First-principles data

formula; symmetry; system; theory; remark; result
tetragonal ordered Ta0.5Nb0.5W3; P4/mmm; Hf on the Ta site (HfTa), substituted fraction x = 1/4; DFT-HSE06; -; D(E) averaged from about 0.4 eV below to about 0.4 eV above EF 0.354 states/eV per atom
tetragonal Nb2Ni9Cu; P4/mmm; -; DFT (LDA); -; D(E) averaged from about 0.4 eV below to about 0.4 eV above EF 0.682 states/eV per atom
orthorhombic Ba4Au3Al; Pmm2; neutral Al vacancy (VAl), 32 atoms per supercell; HSEsol; -; D(E) averaged from about 0.4 eV below to about 0.4 eV above EF 0.672 states/eV per atom
tetragonal MgLa2Al7; P-4m2; -; optB88-vdW; -; D(E) averaged from about 0.4 eV below to about 0.4 eV above EF 0.440 states/eV per atom
L12 Fe3Ga; -; Be on the Fe site (BeFe), Be doping level: 16.7%; HSE12s; -; "D(E) averaged from about 0.4 eV below to about 0.4 eV above EF 0.293 states/eV per atom; spin polarization near EF -27.52 %; total spin magnetic moment of the cell 14.24 μB; maximum atom-resolved spin moment 3.107 μB"
monoclinic Hf3Zr9Mo3C14F; Cm; -; DFT-HSE06; -; D(E) averaged from about 0.4 eV below to about 0.4 eV above EF 0.206 states/eV per atom
monoclinic Cu5Si; Cm; neutral Si antisite on the Cu site (SiCu) (site 3 of 5), 36 atoms per supercell; DFT-HSE06; -; D(E) averaged from about 0.4 eV below to about 0.4 eV above EF 0.216 states/eV per atom
hexagonal Ti6RuAlC4; P-6m2; -; DFT-HSE06; -; D(E) averaged from about 0.4 eV below to about 0.4 eV above EF 0.294 states/eV per atom
tetragonal RhPtNiAl3; P4mm; neutral Rh vacancy (VRh), 24 atoms per supercell; DFT-r2SCAN; -; D(E) averaged from about 0.4 eV below to about 0.4 eV above EF 0.400 states/eV per atom
monoclinic Sr3Au2In7; C2/m; Sn on the In site (SnIn) (7-fold site), substituted fraction x = 1/21; DFT-PBEsol; -; D(E) averaged from about 0.4 eV below to about 0.4 eV above EF 0.409 states/eV per atom
tetragonal Nb5Cu4Si4; I4/m; -; r²SCAN+SOC; -; D(E) averaged from about 0.4 eV below to about 0.4 eV above EF 0.313 states/eV per atom
rhombohedral Ti2Ni2Zn3; R-3m; -; optPBE-vdW; -; D(E) averaged from about 0.4 eV below to about 0.4 eV above EF 0.542 states/eV per atom
cubic ScZrIrAg; F-43m; neutral Zr antisite on the Ag site (ZrAg), 32 atoms per supercell; DFT-PBEsol; -; D(E) averaged from about 0.4 eV below to about 0.4 eV above EF 0.789 states/eV per atom
TbB6; Pm-3m; -; optPBE-vdW; -; "D(E) averaged from about 0.4 eV below to about 0.4 eV above EF 0.749 states/eV per atom; spin polarization near EF -88.90 %; maximum atom-resolved spin moment 5.433 μB"
triclinic Mg5Ga4Al4; P-1; neutral Ga vacancy (VGa), 26 atoms per supercell; v2-sregTM; -; D(E) averaged from about 0.4 eV below to about 0.4 eV above EF 0.406 states/eV per atom
cubic Mg2VO4; Fd-3m; Zr on the vanadium site (Zr_{V}), substituted fraction x = 1/4; AM05; -; "D(E) averaged from about 0.4 eV below to about 0.4 eV above EF 0.286 states/eV per atom; spin polarization near EF 98.43 %; total spin magnetic moment of the cell 3 μB; maximum atom-resolved spin moment 1.062 μB"
tetragonal LaCu4P3; P4/mmm; -; DFT-r2SCAN; -; D(E) averaged from about 0.4 eV below to about 0.4 eV above EF 0.348 states/eV per atom
tetragonal Rh2NiInC; P4/mmm; -; DFT-r2SCAN; -; D(E) averaged from about 0.4 eV below to about 0.4 eV above EF 0.559 states/eV per atom
TaNb2Al9; C2/m; -; DFT-PBEsol; -; D(E) averaged from about 0.4 eV below to about 0.4 eV above EF 0.175 states/eV per atom
ZrTi3Au4; P4mm; -; DFT-HSE06; -; D(E) averaged from about 0.4 eV below to about 0.4 eV above EF 0.401 states/eV per atom
rhombohedral NiCu8Ga6; R-3; -; HSEsol; -; D(E) averaged from about 0.4 eV below to about 0.4 eV above EF 0.233 states/eV per atom
CuNiO2; P63/mmc; Co substituting for Ni, 1 in 8; mBEEF; -; "D(E) averaged from about 0.4 eV below to about 0.4 eV above EF 0.383 states/eV per atom; spin polarization near EF 95.53 %; total spin magnetic moment of the cell 7 μB; maximum atom-resolved spin moment 1.158 μB"
tetragonal AgGaAl5; P4/mmm; Hg on the Ga site (HgGa), substituted fraction x = 1/4; rMS-RPBEl; -; D(E) averaged from about 0.4 eV below to about 0.4 eV above EF 0.397 states/eV per atom
ScTiCu4In2; P4/mmm; neutral Sc vacancy, 32-atom cell; DFT-r2SCAN; -; D(E) averaged from about 0.4 eV below to about 0.4 eV above EF 0.385 states/eV per atom
tetragonal BaNi4Au8; I4/mmm; neutral interstitial B atom (B_{i}), 26 atoms per supercell; DFT-PBEsol; doubtful: it relaxed to a cell whose proportions differ from the given one's by over 8%; D(E) averaged from about 0.4 eV below to about 0.4 eV above EF 0.699 states/eV per atom
tetragonal ScCu6Si2; P4/mmm; Hf on the Sc site (HfSc), substituted fraction x = 1/4; DFT (LDA); -; D(E) averaged from about 0.4 eV below to about 0.4 eV above EF 0.334 states/eV per atom
tetragonal La2Pt4AgGa3; P-4m2; -; DFT-PBEsol; -; D(E) averaged from about 0.4 eV below to about 0.4 eV above EF 0.531 states/eV per atom
tetragonal VNi2Si3; P-4m2; Bi on the Si site (Bi_{Si}) (site 1 of 3), Bi doping level: 16.7%; MS-PBEl; -; "D(E) averaged from about 0.4 eV below to about 0.4 eV above EF 0.491 states/eV per atom; spin polarization near EF 30.17 %; total spin magnetic moment of the cell 2.772 μB; maximum atom-resolved spin moment 1.334 μB"
hexagonal WRh3; P63/mmc; Si on the Rh site (SiRh), substituted fraction x = 1/18; DFT-HSE06; -; D(E) averaged from about 0.4 eV below to about 0.4 eV above EF 0.485 states/eV per atom
orthorhombic ordered W0.75Mo0.25Ru3; Pmm2; neutral interstitial B atom (B_{i}), 32 atoms per supercell; BEEF-vdW; -; D(E) averaged from about 0.4 eV below to about 0.4 eV above EF 0.898 states/eV per atom
rhombohedral Sc4Ir2PdZn; R-3m; Ag on the Zn site (AgZn), substituted fraction x = 1/4; DFT-r2SCAN; -; D(E) averaged from about 0.4 eV below to about 0.4 eV above EF 0.505 states/eV per atom
tetragonal WRu3Si2; P4/mmm; Ge on the Si site (GeSi), Ge doping level: 12.5%; EV93; -; D(E) averaged from about 0.4 eV below to about 0.4 eV above EF 0.440 states/eV per atom